Calculated properties

crystal  space group  system  method  remark  overall reaction energy per atom removed [eV]
bulk solid CuBr  F-43m  etch reaction CuBr(s) + 2 pyridine(g) → CuBr(py)2(g) (py = pyridine)  HSE06-D3(BJ)//r2SCAN+rVV10  only r2SCAN+rVV10 has a lab check's verdict  0.33
GaF3(01-12) with one added GaF3 unit  -  reaction Ga* + 3 F* + 2 CH3OH(g) → GaF(OCH3)2(g) + 2 HF(g) at the added Ga atom (originally bonded to 6 F), simulation cell with a 2.01 nm² cross-section parallel to the surface  r2SCAN+rVV10  this method missed its lab check on which materials etch  3.47
glassy HfOF2  -  reaction Hf* + 4 F* + Ga(NMe2)3(g) → Hf vacancy + HfF3(NMe2)(g) + GaF(NMe2)2(g) at a top Hf atom (originally bonded to 6 F), simulation cell with a 1.39 nm² cross-section parallel to the surface  ωB97M-V//r2SCAN+rVV10  r2SCAN+rVV10 missed its lab check on which materials etch; one site of one small amorphous model  3.46
fivefold site of FeF3(01-12)  -  reaction Fe* + 3 F* + 3 Hacac(g) → Fe vacancy + Fe(acac)3(g) + 3 HF(g) at a top Fe atom (originally bonded to 5 F), simulation cell with a 1.33 nm² cross-section parallel to the surface  r2SCAN+rVV10  this method missed its lab check on which materials etch; another spin state is close in energy  3.62
amorphous HfF4  -  reaction Hf* + 4 F* + 2 H(Me2amd)(g) → Hf vacancy + HfF2(Me2amd)2(g) + 2 HF(g) (Me2amd = N,N'-dimethylacetamidinate) at a top Hf atom (originally bonded to 6 F), 1.39 nm² cell  HSE06-D3(BJ)//r2SCAN+rVV10  r2SCAN+rVV10 missed its lab check on which materials etch; one site of one small amorphous model  3.25
HfF4(-111) facet  -  reaction Hf* + 4 F* + 3 HNMe2(g) → Hf vacancy + HfF(NMe2)3(g) + 3 HF(g) at a top Hf atom (originally bonded to 6 F), simulation cell with a 1.78 nm² cross-section parallel to the surface  ωB97M-V//r2SCAN+rVV10  r2SCAN+rVV10 missed its lab check on which materials etch  6.38
fluorinated monoclinic HfO2(-111), with 18.3 F per nm²  -  reaction Hf* + 4 F* + Hacnac(g) → Hf vacancy + HfF3(acnac)(g) + HF(g) (acnac = 4-iminopent-2-en-2-olate) at a top Hf atom (originally bonded to 6 F; already out on the surface, 6.3 Å from its lattice site), in a rebuilt form of the surface, 1.31 nm² cell  HSE06-D3(BJ)//r2SCAN+rVV10  r2SCAN+rVV10 missed its lab check on which materials etch; the surface has many rebuilt forms, and lower ones may exist; the surface is metastable, as it has a lower form  2.20
bulk solid AlF3  R-3c  etch reaction AlF3(s) + CH3COOH(g) → AlF2(CH3COO)(g) + HF(g)  ωB97M-V//r2SCAN+rVV10  only r2SCAN+rVV10 has a lab check's verdict  2.77
bulk solid MgF2  P42/mnm  etch reaction MgF2(s) + C2H6(g) → MgF(C2H5)(g) + HF(g)  r2SCAN+rVV10  -  6.60
bulk solid PdCl2  Pnnm  etch reaction PdCl2(s) + H(Me2amd)(g) → PdCl(Me2amd)(g) + HCl(g) (Me2amd = N,N'-dimethylacetamidinate)  RPBE//r2SCAN+rVV10  only r2SCAN+rVV10 has a lab check's verdict  1.04
SnF4(001) facet  -  reaction Sn* + 4 F* + 2 Hacnac(g) → Sn vacancy + SnF2(acnac)2(g) + 2 HF(g) (acnac = 4-iminopent-2-en-2-olate) at a top Sn atom (originally bonded to 6 F), simulation cell with a 1.65 nm² cross-section parallel to the surface  rev-vdW-DF2//r2SCAN+rVV10  r2SCAN+rVV10 missed its lab check on which materials etch  2.42
bulk solid AgCl  Fm-3m  etch reaction AgCl(s) + pyridine(g) → AgCl(py)(g) (py = pyridine)  rev-vdW-DF2//r2SCAN+rVV10  only r2SCAN+rVV10 has a lab check's verdict  0.58
bulk solid La2O3  P-3m1  etch reaction 1/2 La2O3(s) + 3 HCl(g) + 2 pyridine(g) → LaCl3(py)2(g) + 1.5 H2O(g) (py = pyridine)  r2SCAN+rVV10  -  -1.95
CuCl(110)  -  reaction Cu* + Cl* + CH3SH(g) → Cu vacancy + Cu(SCH3)(g) + HCl(g) at a top Cu atom (originally bonded to 3 Cl), 1.60 nm² cell  rev-vdW-DF2//r2SCAN+rVV10  r2SCAN+rVV10 missed its lab check on which materials etch; the whole slab distorted, so it may not be the real surface  2.81
bulk LiF  Fm-3m  etch reaction LiF(s) + 2 CH3CN(g) → LiF(CH3CN)2(g)  rev-vdW-DF2//r2SCAN+rVV10  only r2SCAN+rVV10 has a lab check's verdict  1.31
fluorinated rutile SnO2(110), with 9.3 F per nm²  -  reaction Sn* + 4 F* + 4 CH3OH(g) → Sn vacancy + Sn(OCH3)4(g) + 4 HF(g) at a top Sn atom (originally bonded to 5 O and 1 F), 1.29 nm² cell  ωB97M-V//r2SCAN+rVV10  r2SCAN+rVV10 missed its lab check on which materials etch; sensitive to the slab's thickness  7.17